DFT results

B-type Y2O3, Cd replacing Y (site 1 of 3), site fraction 1/18
functional: r²SCAN+rVV10
substitutional energy: 8.48 eV

InGa2AlP4 (space group P-42m), Ge substituting for Ga, 1 in 8
functional: GGA-PBEsol
substitutional energy: 1.56 eV

A15 Ta3Sn, Au replacing Sn, site fraction 1/8
functional: r²SCAN
substitutional energy: 0.42 eV

YbCdGe (space group P31m), Hg replacing Cd, site fraction 1/9
functional: MACE-MPA-0 (machine-learned potential)
substitutional energy: 0.10 eV

Ag5Al3 (space group R3m), In replacing Ag (site 4 of 5), site fraction 1/20
functional: GGA-PBEsol
substitutional energy: 0.14 eV

gamma2-Mn5Al8 (space group R3m), Ir substituting for Al (next to 9 Al and 3 Mn), 1 in 16
functional: r²SCAN+rVV10
remark: doubtful
substitutional energy: -2.78 eV

MgCd2Hg4Te7 (space group P1), Ag substituting for Hg (site 2 of 4), 1 in 8
functional: MACE-MPA-0 (machine-learned potential)
substitutional energy: 0.07 eV

LiNbO3-type ZnTiO3 (space group R3c), Na substituting for Zn, 1 in 8
functional: HSE
remark: doubtful: it includes the strain energy of another functional's geometry
substitutional energy: 2.28 eV

Y5Si3 (space group P63/mcm), Pb replacing Si, site fraction 1/12
functional: HSE
substitutional energy: 0.42 eV

Ga2Al2N3As (space group P1), Ge replacing As (next to 1 Al and 3 Ga), site fraction 1/4
functional: SOGGA
remark: doubtful: it includes the strain energy of another functional's geometry
substitutional energy: 0.53 eV

Sc3Zr (space group P-6m2), Nb replacing Zr, site fraction 1/9
functional: SevenNet-0 (machine-learned potential)
substitutional energy: 0.20 eV

GaAl3N3P (space group Cm), Si replacing Al (site 3 of 6), site fraction 1/12
functional: HSE
substitutional energy: 2.53 eV

L10 AuCu (space group P4/mmm), Lu substituting for Au, 1 in 16
functional: r²SCAN
substitutional energy: -1.11 eV

2H-AlN, Na replacing Al, site fraction 1/24
functional: r²SCAN+D3(BJ)-ATM
substitutional energy: 7.56 eV

Ti2Pt2Cu2InAl (space group P-4m2), Nb substituting for Ti (14-fold site), 1 in 8
functional: LDA
remark: doubtful: it includes the strain energy of another functional's geometry
substitutional energy: 0.82 eV

Ni3CuAl4 (space group Im-3m), Zn substituting for Al, 1 in 16
functional: GGA-PBEsol
substitutional energy: 0.66 eV